Calculated properties

With HSE06, we obtain for Y2ZrN3(10-10) surface (P-3m1, No. 164) (11.6 Å film) a vacuum work function of 3.53 eV.
With HSE06, we obtain for TaWN2(010) surface (Cmc2_1, No. 36) (8.7 Å film) a vacuum work function of 4.65 eV.